DFT results

crystal	system	functional	remark	E_t − E_v (+2/0), 4H-SiC [eV]
V_C near the interface of SiO2 on polar 4H-SiC surfaces (interface model 3)	0.7 Å into the 4H-SiC from interface 2, the C face, (000-1), of 4H-SiC against SiO2, at a site bonded to 4 Si	HISS	one site in one model; the defect moves or rebonds away from this site; includes a wider rearrangement of the stack; not converged with the cell's size; the same calculation in HSE06 missed its lab check	1.35